Crystal	System	Theory	H...O separation between the hydrogen of the defect and the closest acceptor it points towards [Å]	O-H bond distance at the defect site [Å]
cubic O3Y2	O_{i}–H_{i} center, q = -1, point group C1	PBEsol at r2SCAN's lattice	1.41	1.042